Calculated properties

Calculations on a neutral Ir-on-Zn antisite in Ir2ZnGa (P4/mmm) (32-atom cell, from the pure elements) with DFT-HSE06 (remark: doubtful: it includes the strain energy of another functional's geometry) yield a ΔE_f of 1.96 eV.

Calculations on neutral Vac_P (site 5 of 5) in AlIn6P5Sb2 (R3m) (pure-element reservoirs, 42-atom supercell) with r2SCAN+D3(BJ) (remark: doubtful) yield a ΔE_f of 2.74 eV.

With r2SCAN+D3(BJ), we obtain for neutral Se_i in SbSe (C2/m) (36-atom simulation cell, Sb-rich chemical potentials) a ΔE_f of 0.84 eV.

With DFT-HSE06, we obtain for neutral Vac_P (site 2 of 5) in GaIn7P5As3 (P3m1) (pure-element reservoirs, 48-atom supercell) (remark: doubtful: it includes the strain energy of another functional's geometry) a ΔE_f of 3.06 eV.

Calculations on neutral Vac_Sn (site 2 of 2) in Sn3CaSe4 (Cmmm) (pure-element reservoirs, 32-atom supercell) with PET-MAD-S 1.6 (machine-learned potential) yield a ΔE_f of 0.61 eV.

With vdW-DF3-opt2, we obtain for neutral Cd_i in CdPb5S3Se3 (Pmm2) (pure-element reservoirs, 24-atom supercell) a ΔE_f of 1.64 eV.

With rev-vdW-DF2, we obtain for a neutral Ba vacancy in BaSi2 (P4332) (48-atom cell, Ba-rich) (remark: doubtful: it includes the strain energy of another functional's geometry) a ΔE_f of 3.09 eV.

With DFT-r2SCAN, we obtain for a neutral Ge vacancy in HfGe2SiO8 (C2/m) (24-atom cell, from the pure elements) a ΔE_f of 10.99 eV.

Calculations on neutral Vac_Ag in Ag2Pd3Y3 (P6_3/mcm) (pure-element reservoirs, 32-atom supercell) with DFT-r2SCAN yield a ΔE_f of 1.15 eV.

With DFT (LDA), we obtain for a neutral Al-on-Ga antisite in InGa6AlN8 (F-43m) (32-atom cell, from the pure elements) (remark: doubtful: it includes the strain energy of another functional's geometry) a ΔE_f of -1.88 eV.

Calculations on neutral Vac_O (site 2 of 3) in SnHfSr2O6 (P2_1/c) (pure-element reservoirs, 40-atom supercell) with DFT-HSE06 (remark: doubtful: it includes the strain energy of another functional's geometry) yield a ΔE_f of 4.94 eV.

Calculations on neutral Ge_Cl (site 2 of 2) in PbLi2GeCl6 (R3) (pure-element reservoirs, 40-atom supercell) with BEEF-vdW (remark: doubtful: it includes the strain energy of another functional's geometry) yield a ΔE_f of 4.27 eV.